First-principles data

compound; symmetry; case; measured; functional; result
orthorhombic barium metatantalate; Pmma; -; BaTa2O6 (hexagonal, P6/mmm): density = 7.65 g/cm³ (experimental density); DFT (r2SCAN); "crystal density 7.77 g/cm3; E_hull (compound itself excluded from the hull) 24 meV/atom; cohesive energy E_c 7.15 eV atom⁻¹"
Be4BPS4; R3m; -; -; DFT (r2SCAN); "crystal density 2.47 g/cm3; E_hull (compound itself excluded from the hull) 92 meV/atom; cohesive energy E_c 4.64 eV atom⁻¹"
orthorhombic Ba3Au(PF6)8; Fmm2; -; -; DFT (r2SCAN); "crystal density 3.36 g/cm3; E_hull (compound itself excluded from the hull) 32 meV/atom; cohesive energy E_c 4.25 eV atom⁻¹"
BaLa3Sb3; R3c; -; -; DFT (r2SCAN); "crystal density 6.28 g/cm3; E_hull (compound itself excluded from the hull) 42 meV/atom; cohesive energy E_c 4.38 eV atom⁻¹; density of states at the Fermi energy 0.98 per eV per atom"
NaLa10Ru4Rh6Si10; I4/mmm; no spin; -; DFT (r2SCAN); "crystal density 6.54 g/cm3; cohesive energy E_c 5.57 eV atom⁻¹; density of states at the Fermi energy 0.593 per eV per atom"
tetragonal Ba9Hg2Te9; P4/mmm; -; -; r²SCAN+rVV10; "crystal density 5.59 g/cm3; cohesive energy E_c 4.05 eV atom⁻¹"
CaYSi2Te6; P312; -; -; r²SCAN+rVV10; "crystal density 4.84 g/cm3; E_hull (compound itself excluded from the hull) 88 meV/atom; cohesive energy E_c 3.90 eV atom⁻¹; density of states at the Fermi energy 0.72 per eV per atom"
cubic MnCo3; Fm-3m; -; -; DFT (r2SCAN); "crystal density 8.36 g/cm3; E_hull (compound itself excluded from the hull) 18 meV/atom; cohesive energy E_c 4.45 eV atom⁻¹; density of states at the Fermi energy 0.65 per eV per atom"
orthorhombic Rh2GaAs; Pmn21; -; -; r²SCAN+rVV10; "crystal density 9.74 g/cm3; E_hull (compound itself excluded from the hull) 68 meV/atom; cohesive energy E_c 5.01 eV atom⁻¹; density of states at the Fermi energy 0.33 per eV per atom"
Ni7B3; P63mc; -; -; DFT (r2SCAN); "crystal density 8.23 g/cm3; E_hull (compound itself excluded from the hull) 15 meV/atom; cohesive energy E_c 5.37 eV atom⁻¹; density of states at the Fermi energy 0.48 per eV per atom"
orthorhombic Y5Sn4; Pnma; -; -; DFT-PBEsol; "crystal density 6.24 g/cm3; E_hull (compound itself excluded from the hull) -9 meV/atom; density of states at the Fermi energy 0.60 per eV per atom"
tetragonal ordered Mg0.2Cd0.8Se; I-4; -; -; r²SCAN+rVV10; "crystal density 5.17 g/cm3; E_hull (compound itself excluded from the hull) 6 meV/atom; cohesive energy E_c 2.93 eV atom⁻¹"
rhombohedral YAuO2; R-3m; -; -; DFT (r2SCAN); "crystal density 8.00 g/cm3; E_hull (compound itself excluded from the hull) 60 meV/atom; cohesive energy E_c 5.75 eV atom⁻¹"
tetragonal CsNaHf2Ta32Bi4; P4mm; -; -; r²SCAN+rVV10; "crystal density 14.68 g/cm3; E_hull (compound itself excluded from the hull) 55 meV/atom; cohesive energy E_c 7.33 eV atom⁻¹; density of states at the Fermi energy 1.09 per eV per atom"
tetragonal Mg6ZnVO8; P4/mmm; -; -; r²SCAN+U; "crystal density 4.27 g/cm3; E_hull (compound itself excluded from the hull) 54 meV/atom"
orthorhombic ZrTaO3F3; Pnma; -; -; DFT (r2SCAN); "crystal density 4.86 g/cm3; E_hull (compound itself excluded from the hull) 15 meV/atom; cohesive energy E_c 6.69 eV atom⁻¹"
triclinic AgAsS2; P-1; -; AgAsS2 (smithite, C2/c): density = 4.93 g/cm³ (calculated from X-ray cell); DFT-PBEsol; "crystal density 4.74 g/cm3; E_hull (compound itself excluded from the hull) 31 meV/atom"
WTe2; Pmn21; -; density = 9.4 g/cm³; r²SCAN+rVV10; "crystal density 9.23 g/cm3; cohesive energy E_c 4.58 eV atom⁻¹; density of states at the Fermi energy 0.133 per eV per atom"
orthorhombic LiMg4PdF12; P21212; -; -; DFT-PBEsol; "crystal density 3.57 g/cm3; E_hull (compound itself excluded from the hull) 30 meV/atom"
monoclinic Sr2ScRuO6; P21/c; -; -; DFT (r2SCAN); "crystal density 5.47 g/cm3; E_hull (compound itself excluded from the hull) -70 meV/atom; cohesive energy E_c 5.87 eV atom⁻¹"
tetragonal Cd3MoN4; I-42m; -; -; DFT (r2SCAN); "crystal density 6.69 g/cm3; E_hull (compound itself excluded from the hull) 132 meV/atom; cohesive energy E_c 3.53 eV atom⁻¹"
cubic Cu3TaPdTe4; P-43m; -; -; r²SCAN+rVV10; "crystal density 7.50 g/cm3; E_hull (compound itself excluded from the hull) 150 meV/atom; cohesive energy E_c 4.07 eV atom⁻¹"
tetragonal ordered SiSe0.5S1.5; I41/acd; -; -; DFT (r2SCAN); "crystal density 2.56 g/cm3; E_hull (compound itself excluded from the hull) 11 meV/atom; cohesive energy E_c 4.15 eV atom⁻¹"
Zr4Si4As2SeS; P4/nmm; -; -; DFT (r2SCAN); "crystal density 5.68 g/cm3; E_hull (compound itself excluded from the hull) 26 meV/atom; cohesive energy E_c 5.45 eV atom⁻¹; density of states at the Fermi energy 0.22 per eV per atom"
rhombohedral Ti3Mo2; R-3m; -; -; DFT (r2SCAN); "crystal density 6.94 g/cm3; E_hull (compound itself excluded from the hull) 49 meV/atom; cohesive energy E_c 5.11 eV atom⁻¹; density of states at the Fermi energy 1.17 per eV per atom"
cubic HfNiGe; F-43m; -; -; DFT (r2SCAN); "crystal density 10.45 g/cm3; E_hull (compound itself excluded from the hull) -103 meV/atom; cohesive energy E_c 5.77 eV atom⁻¹"
Li3AlSb2; I-42d; -; -; DFT (r2SCAN); "crystal density 3.59 g/cm3; E_hull (compound itself excluded from the hull) -17 meV/atom; cohesive energy E_c 2.84 eV atom⁻¹"
monoclinic Sc7Ge4; C2/m; -; -; DFT (r2SCAN); "crystal density 4.46 g/cm3; E_hull (compound itself excluded from the hull) 108 meV/atom; cohesive energy E_c 4.76 eV atom⁻¹; density of states at the Fermi energy 0.66 per eV per atom"
galena (lead sulfide); Fm-3m; -; density = 7.59 g/cm³ (298 K), cohesive energy = 574.2 kJ/mol (standard enthalpy of atomisation at 298 K); r²SCAN+rVV10; "crystal density 7.58 g/cm3; cohesive energy E_c 3.76 eV atom⁻¹"
cubic Rh2ZnAl; Fm-3m; -; -; DFT (r2SCAN); "crystal density 9.37 g/cm3; E_hull (compound itself excluded from the hull) 7 meV/atom; cohesive energy E_c 4.84 eV atom⁻¹; density of states at the Fermi energy 0.26 per eV per atom"
orthorhombic ZnAl4Se3; Pmn21; -; -; r²SCAN+rVV10; "crystal density 3.57 g/cm3; E_hull (compound itself excluded from the hull) 292 meV/atom; cohesive energy E_c 3.44 eV atom⁻¹"
monoclinic Cs2InGaTeS3; C2/c; -; -; r²SCAN+rVV10; "crystal density 4.24 g/cm3; E_hull (compound itself excluded from the hull) 15 meV/atom; cohesive energy E_c 3.53 eV atom⁻¹"